| crystal | symmetry | system | functional | remark | E_form [eV] |
|---|---|---|---|---|---|
| CaCd2Cs2Te4 | #12 | neutral tellurium vacancy defect (VTe) (3-fold site), 36-atom cell, chemical potentials of the pure elements | r2SCAN+D3(BJ)-ATM | doubtful: it includes the strain energy of another functional's geometry | 2.61 |